Simulation summary

a learned potential, on slabs that it relaxed and DFT didn't run on Na5Zr2F13 in C2/m finished: Wulff-averaged surface energy from slabs optimized by a machine learning interatomic potential without DFT relaxation = 0.467 J/m², area fraction of the dominant facet family in the Wulff shape (MLIP-relaxed slabs, no DFT relaxation) = 23 %, flatness of the Wulff construction from slabs optimized with a machine-learned interatomic potential and not with DFT = 1.16, Wulff shape elongation (MLIP-relaxed slabs, no DFT relaxation) = 1.04, ECS sphericity from MLFF-relaxed slabs without DFT relaxation = 0.93
a learned potential, on slabs that it relaxed and DFT didn't run on tetragonal Fe2Co2Al7 in I4/mmm finished: Wulff-averaged surface energy from slabs optimized by a machine learning interatomic potential without DFT relaxation = 1.97 J/m², area fraction of the dominant facet family in the Wulff shape (MLIP-relaxed slabs, no DFT relaxation) = 35 %, flatness of the Wulff construction from slabs optimized with a machine-learned interatomic potential and not with DFT = 1.155, Wulff shape elongation (MLIP-relaxed slabs, no DFT relaxation) = 1, ECS sphericity from MLFF-relaxed slabs without DFT relaxation = 0.93
a learned potential, on slabs that it relaxed and DFT didn't run on monoclinic Ga6SnTe10 in C2 finished: Wulff-averaged surface energy from slabs optimized by a machine learning interatomic potential without DFT relaxation = 0.39 J/m², area fraction of the dominant facet family in the Wulff shape (MLIP-relaxed slabs, no DFT relaxation) = 42 %, flatness of the Wulff construction from slabs optimized with a machine-learned interatomic potential and not with DFT = 1.345, Wulff shape elongation (MLIP-relaxed slabs, no DFT relaxation) = 1.22, ECS sphericity from MLFF-relaxed slabs without DFT relaxation = 0.90
a learned potential, on slabs that it relaxed and DFT didn't run on tetragonal Na4ZrSe4 in P4_2/nmc, face: (0 0 1) finished: Wulff-averaged surface energy from slabs optimized by a machine learning interatomic potential without DFT relaxation = 0.30 J/m², area fraction of the dominant facet family in the Wulff shape (MLIP-relaxed slabs, no DFT relaxation) = 71 %, flatness of the Wulff construction from slabs optimized with a machine-learned interatomic potential and not with DFT = 1, Wulff shape elongation (MLIP-relaxed slabs, no DFT relaxation) = 1.76, ECS sphericity from MLFF-relaxed slabs without DFT relaxation = 0.84, relative area of the {001} form in the equilibrium morphology (slabs optimised with a machine-learning force field, not by DFT) = 0.00 %
a learned potential, on slabs that it relaxed and DFT didn't run on monoclinic Zr5N2 in C2/c finished: Wulff-averaged surface energy from slabs optimized by a machine learning interatomic potential without DFT relaxation = 2.24 J/m², area fraction of the dominant facet family in the Wulff shape (MLIP-relaxed slabs, no DFT relaxation) = 19 %, flatness of the Wulff construction from slabs optimized with a machine-learned interatomic potential and not with DFT = 1.01, Wulff shape elongation (MLIP-relaxed slabs, no DFT relaxation) = 1.09, ECS sphericity from MLFF-relaxed slabs without DFT relaxation = 0.96
a learned potential, on slabs that it relaxed and DFT didn't run on hexagonal Hf3Pd2PtGa3 in P-6 finished: Wulff-averaged surface energy from slabs optimized by a machine learning interatomic potential without DFT relaxation = 2.09 J/m², area fraction of the dominant facet family in the Wulff shape (MLIP-relaxed slabs, no DFT relaxation) = 49 %, flatness of the Wulff construction from slabs optimized with a machine-learned interatomic potential and not with DFT = 1.04, Wulff shape elongation (MLIP-relaxed slabs, no DFT relaxation) = 1, ECS sphericity from MLFF-relaxed slabs without DFT relaxation = 0.96
a learned potential, on slabs that it relaxed and DFT didn't run on orthorhombic Sc4ZnS2 in Cmcm finished: Wulff-averaged surface energy from slabs optimized by a machine learning interatomic potential without DFT relaxation = 1.27 J/m², area fraction of the dominant facet family in the Wulff shape (MLIP-relaxed slabs, no DFT relaxation) = 48 %, flatness of the Wulff construction from slabs optimized with a machine-learned interatomic potential and not with DFT = 1.032, Wulff shape elongation (MLIP-relaxed slabs, no DFT relaxation) = 1.08, ECS sphericity from MLFF-relaxed slabs without DFT relaxation = 0.92
a learned potential, on slabs that it relaxed and DFT didn't run on tetragonal Ba4Nb3O10 in I4/mmm finished: Wulff-averaged surface energy from slabs optimized by a machine learning interatomic potential without DFT relaxation = 1.03 J/m², area fraction of the dominant facet family in the Wulff shape (MLIP-relaxed slabs, no DFT relaxation) = 50 %, flatness of the Wulff construction from slabs optimized with a machine-learned interatomic potential and not with DFT = 1.92, Wulff shape elongation (MLIP-relaxed slabs, no DFT relaxation) = 1, ECS sphericity from MLFF-relaxed slabs without DFT relaxation = 0.83